Computed values

Rh8Pd (I4/mmm) by PET-OMat-S (machine-learned potential) → C44 153.0 GPa, ν_VRH 0.271, aggregate compressional wave velocity VP 5.772 km s⁻¹, polycrystalline transverse sound velocity 3.237 km s⁻¹, elastic-constant Debye temperature TD 443.2 K
Rh4Cu (R-3m) by PET-OMAD-S (machine-learned potential) → C44 113.4 GPa, ν_VRH 0.271, aggregate compressional wave velocity VP 6.062 km s⁻¹, polycrystalline transverse sound velocity 3.397 km s⁻¹, elastic-constant Debye temperature TD 477.1 K